formula, system, theory, remark, result
amorphous ZrB2 with one Zr atom replaced by Pd, mean value over the sites sampled, RPBE on r2SCAN geometries, not checked against measurements; a learned potential made the glass, "formation energy of the substitutional atom, bulk Pd and Zr references 1.68 eV"
corundum (Al2O3), "Ru interstitial (Ru_i), charge -1, spin 1/2, about C1 symmetry, nucleus: Al with 4 O at 1.78 to 2.00 Å and 1 Ru at 2.28 Å, 2.28 Å from the atom with the most spin", r2SCAN on HSE06 geometries, this charge is never the stable one; the isotropic part lacks core polarization, ²⁷Al Fermi contact coupling A_iso -17.8 MHz; b(²⁷Al) = (A_∥ − A_iso)/2 1.10 MHz
Si, "Au at a substitutional site adjacent to a Na interstitial (Au_Si–Na_i), spin-polarized, total moment 1 μB at charge state +1 and 0 μB at charge state 0", r2SCAN + one-dimensional multiphonon theory with HSE06 coupling, "the spin is unsure; from an extrapolated curve; such values missed their lab check badly, and real capture can be far faster", "hole capture cross-section σ_p at 300 K via direct multiphonon emission, defect charge q = 0 before capture 2.6e-14 cm²"
single Ge vacancy in the near-interface region of GeO2 on (001)-oriented Ge, "7.9 Å from interface 1 into the Ge, bonded to 4 Ge atoms", HSE06, one site in one model, net spin polarization N↑ − N↓ in charge state -2 0.00 μB; minimum Ge–Ge distance across the vacancy (q = -2) 3.14 Å